Simulation summary

Within AM05, a neutral Ca vacancy in perovskite CsCaH3 [Pm-3m] (40-atom cell) is found to have a net spin moment of the cell of 1.997 μB and a largest spin moment on one atom of 0.218 μB. Within DFT (r2SCAN), a neutral v_Rb center in CsRbK2OI2 [I4mm, tetragonal] (simulation box of 35 atoms) is found to have a net spin moment of the cell of 1 μB and a largest spin moment on one atom of 0.585 μB. Within r2SCAN+rVV10, a Ga_Ge center (site 3 of 3) in K2Cu3Ge5O14 [P-1, triclinic] (site fraction 1/5) is found to have a net spin moment of the cell of 2 μB and a largest spin moment on one atom of 0.627 μB. Within DFT (LDA), a neutral v_Hg center in KNaHg2Br6 [R-3, rhombohedral] (simulation box of 40 atoms) is found to have a net spin moment of the cell of 1.95 μB and a largest spin moment on one atom of 0.100 μB. Within r2SCAN+rVV10, a neutral v_Al center (site 2 of 2) in InGa5Al2N8 [P-42m, tetragonal] (simulation box of 32 atoms) is found to have a net spin moment of the cell of 3 μB and a largest spin moment on one atom of 0.573 μB. Within PBEsol+SOC, V substituting for Pt in ZrPtS3Te [P3m1] (1 in 4) (remark: doubtful: the moment doesn't fit the electron count, so bands are partly filled on this k-mesh) is found to have a net spin moment of the cell of 0.853 μB, a largest spin moment on one atom of 0.904 μB and a largest orbital moment on one atom, in size of 0.039 μB. Within WC, a neutral Cl_i center in RbScIn2Cl6 [R3, rhombohedral] (simulation box of 30 atoms) (remark: doubtful) is found to have a net spin moment of the cell of 0.069 μB and a largest spin moment on one atom of 0.023 μB. Within r2SCAN+rVV10, an Ag_Zn center (site 2 of 2) in ordered Mg0.2Zn0.8O [Immm, orthorhombic] (site fraction 1/20) is found to have a net spin moment of the cell of 1 μB and a largest spin moment on one atom of 0.414 μB. A Bi_Mg center in MgSc2MoO6 [R3, rhombohedral] (site fraction 1/4) was studied in r2SCAN+D3(BJ)-ATM, where its net spin moment of the cell equals 9 μB and its largest spin moment on one atom equals 1.780 μB. Within HSEsol, a neutral v_O center (2-fold site) in BiCoO3 (bismuth cobaltite) [Pnma, orthorhombic] (simulation box of 40 atoms) is found to have a net spin moment of the cell of 6 μB and a largest spin moment on one atom of 2.503 μB. A S_As center in K3BAs2 [C2/c, monoclinic] (site fraction 1/8) was studied in vdW-DF2 (remark: doubtful: the moment doesn't fit the electron count, so bands are partly filled on this k-mesh), where its net spin moment of the cell equals 0.889 μB and its largest spin moment on one atom equals 0.192 μB. A Mn_Bi center (site 2 of 2) in rhombohedral barium bismuthate (site fraction 1/6) was studied in hybrid DFT (HSE06) (remark: doubtful: the moment doesn't fit the electron count, so bands are partly filled on this k-mesh), where its net spin moment of the cell equals 3.5 μB and its largest spin moment on one atom equals 3.158 μB. A neutral N_i center in ZnGa2SnN4 [Pmm2, orthorhombic] (simulation box of 32 atoms) was studied in optB88-vdW, where its net spin moment of the cell equals 0.975 μB and its largest spin moment on one atom equals 0.372 μB. A Ba_Ca center in CaNi2P2O8 [R-3, rhombohedral] (site fraction 1/4) was studied in DFT (r2SCAN), where its net spin moment of the cell equals 0.000 μB and its largest spin moment on one atom equals 1.699 μB. Te substituting for I in H4NI [P4/nmm] (1 in 8) was studied in r2SCAN+rVV10, where its net spin moment of the cell equals 1 μB and its largest spin moment on one atom equals 0.422 μB. In substituting for Sn in Hf2ZrSnSe8 [P3m1] (1 in 4) was studied in rVV10 (remark: doubtful: the moment doesn't fit the electron count, so bands are partly filled on this k-mesh), where its net spin moment of the cell equals 0.865 μB and its largest spin moment on one atom equals 0.106 μB.